| Crystal | Space group | Case | Theory | Calculated bandgap [eV] |
|---|---|---|---|---|
| Pb3SSe2 | P-3m1 | (11-20) surface, 6.4 Å film | optB86b-vdW | 0.00 |
| trigonal RaMgPH | P3m1 | - | hybrid DFT (HSE06) | 2.68 |
| Ti2RuSi2 | P4/mbm | - | vdW-DF-cx | 0.00 |
| monoclinic NbPtS₂Se₂ | Pm | 2D sheet, 5 monolayers | HSE06+D3(BJ) | 0.00 |